| compound | symmetry | case | method | result |
|---|---|---|---|---|
| SnPt₃SSe₇ | P3m1 | +2.4% biaxial strain in the (0001) plane, other dimensions held | PBE+D3(BJ) | average nearest-neighbour interatomic distance 2.583 Å; minimum first-shell distance around Se 2.547 Å; longest Se–X distance (X = first-shell neighbor) 2.740 Å |
| Fe2Ga | Cmmm | on the lattice of Fe2Sn | GGA-PBEsol | average nearest-neighbour interatomic distance 2.484 Å; mean Ga-site bond distance (CN = 14) 2.793 Å |
| SnSi₅ | P3m1 | on the lattice of GeSi5 | GGA-PBE | average nearest-neighbour interatomic distance 2.337 Å; mean Sn-site bond distance (CN = 4) 2.486 Å |
| SbB₂N₃ | Cm | on the lattice of AlB2N3 | GGA-PBE | average nearest-neighbour interatomic distance 1.573 Å |
| NbOCl₃ | P4̄2₁m | +3.6% uniaxial strain along [100], other dimensions held | r2SCAN+D3(BJ) | average nearest-neighbour interatomic distance 2.136 Å; minimum first-shell distance around Nb 1.783 Å; longest Nb–X distance (X = first-shell neighbor) 1.783 Å |
| Bi₂Ga₂As₃Br₃ | - | two-dimensional crystal, on the lattice of Bi2In2As3Br3 | rVV10 | average nearest-neighbour interatomic distance 2.593 Å; thickness t measured between outermost atomic centres 7.808 Å; mean Ga-site bond distance (CN = 6) 2.887 Å |
| PtPb₄ | Ccce | on the lattice of PtSn4 | GGA-PBEsol | average nearest-neighbour interatomic distance 2.765 Å; mean Pb-site bond distance (CN = 4) 2.901 Å |
| ordered NbS₀.₅Se₁.₅ | - | two-dimensional crystal | GGA-PBEsol | average nearest-neighbour interatomic distance 2.514 Å; thickness t measured between outermost atomic centres 3.402 Å; lattice parameter a 3.386 Å; lattice parameter b 5.884 Å; average first-shell bond length around the Nb site 2.753 Å |
| PbSrHfTiO₆ | F4̄3m | on the lattice of BaSrHfTiO6 | GGA-PBE | average nearest-neighbour interatomic distance 2.178 Å; mean Pb-site bond distance (CN = 12) 2.884 Å |
| MoReSe₄ | - | two-dimensional crystal | GGA-PBEsol | average nearest-neighbour interatomic distance 2.502 Å; thickness t measured between outermost atomic centres 3.585 Å; lattice parameter a 3.184 Å; lattice parameter b 5.680 Å; mean Se-site bond distance (CN = 3) 2.523 Å |
| ZrS2 | - | sheet, +1% biaxial strain in its plane | GGA-PBE | average nearest-neighbour interatomic distance 2.579 Å; thickness t measured between outermost atomic centres 2.862 Å; minimum first-shell distance around Zr 2.579 Å; longest Zr–X distance (X = first-shell neighbor) 2.579 Å |
| Rb2PbO3 | Cmc21 | -3% biaxial strain in the (001) plane, other dimensions held | GGA-PBE | average nearest-neighbour interatomic distance 2.332 Å; minimum first-shell distance around O 2.039 Å; longest O–X distance (X = first-shell neighbor) 2.219 Å |
| Zr2As3PS12 | Pm | +2.25% shear strain between [001] and [010] | GGA-PBE | average nearest-neighbour interatomic distance 2.186 Å; minimum first-shell distance around Zr 2.587 Å; longest Zr–X distance (X = first-shell neighbor) 2.926 Å |
| NbOBrI | - | two-dimensional crystal, +0.75% biaxial strain in its plane | GGA-PBEsol | average nearest-neighbour interatomic distance 2.280 Å; thickness t measured between outermost atomic centres 4.162 Å; minimum first-shell distance around I 2.864 Å; longest I–X distance (X = first-shell neighbor) 2.864 Å |
| NaGaS₂ | P6̄m2 | on the lattice of InGaS2 | PBE+D3(BJ) | average nearest-neighbour interatomic distance 2.467 Å; mean Na-site bond distance (CN = 4) 2.726 Å |
| BaVS₃ | P6₃/mmc | +3% shear strain between [0001] and [1-100] | GGA-PBEsol | average nearest-neighbour interatomic distance 2.546 Å; minimum first-shell distance around S 2.355 Å; longest S–X distance (X = first-shell neighbor) 2.359 Å |
| Pt₂Zn₃ | P6₃/mmc | on the lattice of Pt2Sn3 | GGA-PBEsol | average nearest-neighbour interatomic distance 2.746 Å; average first-shell bond length around the Zn site 3.000 Å |
| V₆SnSb | Pm3̄ | +2% biaxial strain in the (110) plane, other dimensions held | GGA-PBE | average nearest-neighbour interatomic distance 2.539 Å; minimum first-shell distance around V 2.429 Å; longest V–X distance (X = first-shell neighbor) 3.104 Å |
| CuNiAl₃ | P3m1 | on the lattice of PtNiAl3 | GGA-PBE | average nearest-neighbour interatomic distance 2.502 Å; mean Cu-site bond distance (CN = 11) 2.650 Å |
| SnSSe | - | two-dimensional crystal, -1.6% biaxial strain in its plane | GGA-PBEsol | average nearest-neighbour interatomic distance 2.607 Å; thickness t measured between outermost atomic centres 3.101 Å; minimum first-shell distance around S 2.577 Å; longest S–X distance (X = first-shell neighbor) 2.577 Å |
| Li₂Cd₅ | P4/mbm | on the lattice of Li2Sn5 | r²SCAN | average nearest-neighbour interatomic distance 3.071 Å; mean Cd-site bond distance (CN = 10) 3.130 Å |
| Zr2NbAl9 | C2/m | on the lattice of Ti2NbAl9 | r²SCAN | average nearest-neighbour interatomic distance 2.685 Å; mean Zr-site bond distance (CN = 12) 2.823 Å |
| FeNi4 | C2/m | +1.6% uniaxial strain along [100], other dimensions held | GGA-PBE | average nearest-neighbour interatomic distance 2.491 Å; minimum first-shell distance around Fe 2.491 Å; longest Fe–X distance (X = first-shell neighbor) 2.527 Å |
| LaNiIn₂ | Cmmm | +2.25% shear strain between [001] and [100] | GGA-PBEsol | average nearest-neighbour interatomic distance 2.734 Å; minimum first-shell distance around In 2.503 Å; longest In–X distance (X = first-shell neighbor) 2.795 Å |